Calculated properties

With r²SCAN, we obtain for Mg₄Ti₅OsO₁₆ (P1) a net magnetization of 0.00 Bohr magnetons per atom.
With r²SCANh, we obtain for Mg₄Ti₅NbO₁₆ (P1) a net magnetization of 0.00 Bohr magnetons per atom.
With r²SCAN+D4, we obtain for Li2C2O2N8·4H2O (P-1) a net magnetization of 0.00 Bohr magnetons per atom.
Calculations on YAg₃Te₃ (R3̄) with r²SCAN+rVV10 yield a net magnetization of 0.00 Bohr magnetons per atom.
Calculations on Mg₂Zn₃SeS₄ (I4̄m2) with r²SCAN+rVV10 yield a net magnetization of 0.00 Bohr magnetons per atom.
With HSE06, we obtain for Ga₄GeC₄ (P6₃mc) a net magnetization of 0.00 Bohr magnetons per atom.
Calculations on ordered Sr₀.₇₅Ca₀.₂₅Ag (Pm) with r²SCAN yield a net magnetization of 0.00 Bohr magnetons per atom.
Calculations on BaP₂ (P2₁/c) with r²SCAN+rVV10 yield a net magnetization of 0.00 Bohr magnetons per atom.
Calculations on spinel ZnGa2O4 (Fd-3m) with r²SCANh yield a net magnetization of 0.00 Bohr magnetons per atom.
With r²SCAN+rVV10, we obtain for Sr2V3O9 (Cc) a net magnetization of 0.00 Bohr magnetons per atom.
With r²SCAN+rVV10, we obtain for Sc₄GeN₃ (P6₃/mmc) a net magnetization of 0.00 Bohr magnetons per atom.
Calculations on Ca₇Ni₁₂MoO₃₂ (P1) with r²SCAN+U (remark: the magnetic order is undecided) yield a net magnetization of 0.08 Bohr magnetons per atom.
With r²SCAN+rVV10, we obtain for TmTaO4 (P2/c) (remark: 4f moments left out) a net magnetization of 0.00 Bohr magnetons per atom.
Calculations on NiCdBi (F4̄3m) with r²SCAN+rVV10 yield a net magnetization of 0.00 Bohr magnetons per atom.
Calculations on CuCd2GaSe2S2 (Cm) with r²SCAN+rVV10 yield a net magnetization of 0.00 Bohr magnetons per atom.
Calculations on MgNb₃Ru₄ (I4/mmm) with r²SCAN yield a net magnetization of 0.00 Bohr magnetons per atom.